With optB88-vdW, we obtain for a 2D sheet of Ga2SeS [R3m, #160] (1L) (remark: doubtful) an E_vac − E_CBM of 4.29 eV. Calculations on nitrogen-site carbon (C_N) in NbN [P-3m1, #164] (1 out of 18) with r2SCAN yield a mean density of states in a window of roughly ±0.4 eV centred on EF of 0.314 states/eV per atom. Calculations on a (100)-oriented surface of Al6Ga [C2/m, #12] (t_film = 4.7 Å) with LDA yield a mean density of states in a window of roughly ±0.2 eV centred on EF of 0.453 states/eV per atom. With r2SCAN, we obtain for a neutral missing gold atom (V_Au) in auricupride (AuCu3) (32 atoms/cell) an average outward relaxation of the first-neighbor shell around the defect of -0.076 angstrom and a largest host-atom relaxation distance of 0.076 angstrom. With PBE, we obtain for GaCa3SrLiAs4 [Cm, #8] a volume of 25.3 Å³/atom. Calculations on a neutral Zr interstitial in ZrSnS4 [P-3m1] (24-atom cell, from the pure elements) with PBEsol (remark: doubtful: it includes the strain energy of another functional's geometry) yield a defect formation energy of -2.37 eV. With PBEsol, we obtain for a (100)-oriented surface of rutile OsO2 (t_film = 4.5 Å) a surface energy per unit area of 2.06 J m⁻². Calculations on the (11-20) surface of Al2PAs [R3m] (7.9 Å film) with RPBE yield an IP of 5.49 eV. With PBE, we obtain for a (11-20)-oriented surface of Al2Ga2As3Sb [R3m, #160] (t_film = 8.3 Å) a surface energy per unit area of 0.52 J m⁻². Calculations on a (0001)-oriented surface of hcp Cu (t_film = 16.5 Å) with r2SCAN yield a mean density of states in a window of roughly ±0.2 eV centred on EF of 0.325 states/eV per atom. Calculations on Ga2In3P3SbAs [Pm, #6] with PET-MAD-S 1.6 (machine-learned potential) yield an enthalpy of formation of -0.33 eV/atom. With rev-vdW-DF2, we obtain for a 2D sheet of MoWO6 [Amm2, #38] (2 monolayers) a cleavage energy Ecl of 0.30 J m⁻². With rev-vdW-DF2, we obtain for CrCoS2Br2 [Pmm2, #25] a volume of 20.8 Å³/atom. Calculations on a (100) film of HfTiSi2 (about 7 Å thick (on the ordered crystal's own axes), with Nb for the outermost Ti) with r2SCAN+rVV10 yield an E_vac − EF of 4.01 eV. Calculations on a (0001)-oriented surface of In [P63/mmc, #194] (t_film = 5.4 Å) with LDA yield a mean density of states in a window of roughly ±0.2 eV centred on EF of 0.645 states/eV per atom. With PBEsol, we obtain for a (100)-oriented surface of FeCrAs [P4/nmm, #129] (t_film = 8.9 Å) (remark: doubtful) a mean density of states in a window of roughly ±0.2 eV centred on EF of 1.008 states/eV per atom, a spin polarization near the Fermi level of -2.74 % and a largest atomic spin magnetic moment of 2.700 Bohr magnetons. Calculations on Pt8Ti [I4/mmm, #139] with r2SCAN yield a mean density of states in a window of roughly ±0.4 eV centred on EF of 0.824 states/eV per atom. With PBE0@PBE, we obtain for a sheet of InGaSe2 [Cm] (2 layers) a calculated minimum direct energy gap of 2.505 eV. With revTPSS, we obtain for the (101) surface of CdIn2Se4 [I-42m] (10.6 Å film) an IP of 5.87 eV. Calculations on a (010)-oriented surface of GeSi2C2Sn [Cm, #8] (t_film = 5.2 Å) with PBE yield a mean density of states in a window of roughly ±0.2 eV centred on EF of 0.418 states/eV per atom. Calculations on a (0001)-oriented surface of hexagonal WSi2 [P6222, #180] (t_film = 11.0 Å) with LDA yield a surface energy per unit area of 2.28 J m⁻². Calculations on Al2GaScO6 [R3, #146] with PBE yield an a-axis length of 5.088 angstrom, a c-axis length of 13.53 angstrom, a mass per unit volume of 4.347 g/cm^3, a mean nearest-neighbour (NN) spacing of 1.937 angstrom and an average distance from Al to its 6 nearest neighbors of 1.946 angstrom. Calculations on a (001)-oriented surface of IrGe [Pnma, #62] (t_film = 6.3 Å) with r2SCAN yield an E_vac − EF of 4.85 eV. With PW91, we obtain for A15 AlNb3 [Pm-3n, #223] a mean density of states in a window of roughly ±0.4 eV centred on EF of 1.330 states/eV per atom.